First-principles data

With r2SCAN meta-GGA, we obtain for Ni substituting for Al at the Σ5 (210)[001] symmetric tilt grain boundary in L12 Al3Sc (substituting on the most compressed Al site, one solute atom per 1.12 nm²) (remark: not checked against measurements) a solute segregation energy, referenced to a substitutional site in bulk Al3Sc (negative values favour segregation) of -0.21 eV.